First-principles data

According to DFT (LDA), titanium tin nitride (Ti3SnN) (space group Cmcm) has a density of states within about 0.2 eV of the Fermi level of 0.621 states/eV per atom. At the DFT-HSE06 level, IrPtNi3Al5 intermetallic (space group P4mm) (-1.2% biaxial strain in the (001) plane) shows a density of states within about 0.2 eV of the Fermi level of 0.233 states/eV per atom. At the DFT-r2SCAN level, Sr2Ni6Sn intermetallic (space group C2/m) (+0.5% uniaxial strain along [100]) shows a density of states within about 0.2 eV of the Fermi level of 0.858 states/eV per atom, an energy relative to the unstrained cell of 0.103 meV/atom and a uniaxial stress, positive in tension of 0.191 GPa. According to DFT-r2SCAN, Co2C (dicobalt carbide) (space group Pnnm) (-2.25% uniaxial strain along [100]) (remark: doubtful: the average over energy may be far from the value at the Fermi level itself, and can even change the other way) has a density of states within about 0.2 eV of the Fermi level of 0.844 states/eV per atom. According to DFT-PBEsol, RhNi3 intermetallic (space group Pmmn) has a density of states within about 0.2 eV of the Fermi level of 1.423 states/eV per atom, a spin polarisation near the Fermi level of -61.10 %, a shear modulus (Hill average) of 84.80 GPa, a Young's modulus (Hill average) of 227.3 GPa, a largest spin moment on one atom of 0.804 μB and a Poisson's ratio (Hill average) of 0.341. According to DFT-r2SCAN, Sc2TiLaO6 (space group R3) has a density of states within about 0.2 eV of the Fermi level of 0.599 states/eV per atom, a spin polarisation near the Fermi level of 100 % and a largest spin moment on one atom of 0.784 μB. According to r2SCAN+rVV10, scandium oxide (Sc4O) (space group Cmce) has a density of states within about 0.2 eV of the Fermi level of 1.583 states/eV per atom. According to DFT-HSE06, Zr3Ga intermetallic (space group Pm-3m) has a density of states within about 0.2 eV of the Fermi level of 0.579 states/eV per atom and a mean Fermi velocity of 4.540 10⁵ m/s. At the PBEsol+SOC level, Mo3Pd2 intermetallic (space group I4/mmm) shows a density of states within about 0.2 eV of the Fermi level of 0.919 states/eV per atom. At the HISS level, Nb2Cr3Mo4 intermetallic (space group P-3m1) shows a density of states within about 0.2 eV of the Fermi level of 0.425 states/eV per atom. At the AM05 level, BaNi3 (space group R-3m) (+1.5% biaxial strain in the (0001) plane) shows a density of states within about 0.2 eV of the Fermi level of 1.115 states/eV per atom and a mean Fermi velocity of 2.360 10⁵ m/s. According to HISS, Ta2Nb3Ti2 intermetallic (space group R-3m) has a density of states within about 0.2 eV of the Fermi level of 1.030 states/eV per atom. At the MVS level, BaLuCuFeO5 (space group P4mm) (remark: not the ground state) shows a density of states within about 0.2 eV of the Fermi level of 0.111 states/eV per atom, a spin polarisation near the Fermi level of 31.57 % and a largest spin moment on one atom of 4.019 μB. At the HISS level, palladium nickel germanide (PdNiGe2) (space group P21/m) (-3.6% uniaxial strain along [001], other dimensions held) shows a density of states within about 0.2 eV of the Fermi level of 0.212 states/eV per atom. According to DFT-r2SCAN, NbWCN (space group P3m1) (at 3 GPa) has a density of states within about 0.2 eV of the Fermi level of 0.431 states/eV per atom. According to DFT-r2SCAN, ZrNi2Ge (space group P63/mmc) (+1.6% biaxial strain in the (0001) plane) has a density of states within about 0.2 eV of the Fermi level of 0.654 states/eV per atom, an energy relative to the unstrained cell of 7.809 meV/atom and a mean in-plane stress, positive in tension of 5.527 GPa. At the DFT-HSE06 level, FeCo4Pt intermetallic (space group P6/mmm) (+3% shear strain between [0001] and [11-20]) shows a density of states within about 0.2 eV of the Fermi level of 0.312 states/eV per atom, a spin polarisation near the Fermi level of -31.40 % and a largest spin moment on one atom of 3.336 μB. At the DFT-HSE06 level, A15 V3Au (+1% uniaxial strain along [001]) shows a density of states within about 0.2 eV of the Fermi level of 0.593 states/eV per atom. According to AM05, LaFe2Sn intermetallic (space group P63/mmc) has a density of states within about 0.2 eV of the Fermi level of 0.963 states/eV per atom, a spin polarisation near the Fermi level of -18.25 % and a largest spin moment on one atom of 1.821 μB. According to DFT-PBEsol, Fe2Pd3Pt2Ni (space group Amm2) has a density of states within about 0.2 eV of the Fermi level of 1.053 states/eV per atom, a spin polarisation near the Fermi level of -38.49 % and a largest spin moment on one atom of 2.921 μB. At the TM level, Sr6Al2O (space group Fm-3m) shows a density of states within about 0.2 eV of the Fermi level of 1.238 states/eV per atom. According to DFT-PBEsol, Y3Tl intermetallic (space group Pm-3m) (+1.5% biaxial strain in the (111) plane, other dimensions held) has a density of states within about 0.2 eV of the Fermi level of 1.466 states/eV per atom, a mean Fermi velocity of 2.312 10⁵ m/s, an energy relative to the unstrained cell of 4.857 meV/atom and a mean in-plane stress, positive in tension of 1.737 GPa. According to HSEsol, BaPd2Sb2 (space group I4/mmm) has a density of states within about 0.2 eV of the Fermi level of 0.361 states/eV per atom. According to MS-B86bl, HfSn2Te6 (space group C2/m) (-1% uniaxial strain along [001]) (remark: doubtful) has a density of states within about 0.2 eV of the Fermi level of 0.480 states/eV per atom.